Simulation summary

Task: estimate the r2SCAN on HSE06 geometries result for the H–Nb complex (H_{i}–Nb_{Zr}) in baddeleyite (ZrO2) (charge -1, spin 1/2, about C1 symmetry, nucleus: Zr with 7 O at 2.07 to 2.27 Å, 3.53 Å from the atom with the most spin) (remark: hardly checked against measurements for such a metal; the isotropic part is numerically unsure by about 3 MHz; the isotropic part lacks core polarization; in a test radical the isotropic part was over 25% off the all-electron value).
Answer: ⁹¹Zr Fermi contact term A_iso -4.28 MHz

Q: What does PBEsol on HSE06 geometries give for Al on Zr's site next to La on Zr's site in HfZrO4 [Pc] (polar orthorhombic phase, Hf and Zr in alternate (001) planes, charge -1, spin 1/2, about C1 symmetry, nucleus: Zr with 7 O at 2.06 to 2.22 Å, 2.15 Å from the atom with the most spin) (remark: this charge is never the stable one; the isotropic part is numerically unsure by about 3 MHz; the isotropic part lacks core polarization)?
A: The ⁹¹Zr Fermi contact term A_iso is 6.10 MHz.

Task: estimate the PBEsol on HSE06 geometries result for the O–Zr complex (O_{i}–Zr_{Hf}) in ferroelectric orthorhombic HfO2 (charge +1, spin 1/2, about C1 symmetry, nucleus: Zr with 8 O at 2.05 to 2.30 Å, part of the defect, 2.2 Å from the atom with the most spin) (remark: this charge is never the stable one; the isotropic part is numerically unsure by about 3 MHz; the electron may be partly the host's own; the isotropic part lacks core polarization).
Answer: ⁹¹Zr Fermi contact term A_iso 4.66 MHz

Task: estimate the DD-PBE0 on HSE06 geometries result for the Zr–C complex (ZrAl–CO) in alpha-Al2O3 [R-3c] (charge 0, spin 1/2, about C1 symmetry, nucleus: Zr with 5 O at 2.00 to 2.18 Å and 1 C at 2.04 Å, part of the defect, 2.04 Å from the atom with the most spin) (remark: the isotropic part is numerically unsure by about 3 MHz; the isotropic part lacks core polarization).
Answer: ⁹¹Zr Fermi contact term A_iso -182 MHz